Calculated properties

Formula; System; Theory; Remark; Energy relative to the antipolar Pbca film [meV per formula unit]
yttrium-doped tetragonal ZrO2 (space group P42/nmc) with Y on 12.5% of its cation sites and compensating vacancies on 3.12% of its O sites; clamped to the polar phase's (111) plane at -2% biaxial strain, in its own lowest orientation, one quasi-random Zr28Y4O62 cell; r2SCAN; the same calculation in r2SCAN+rVV10 missed its lab check; -41.1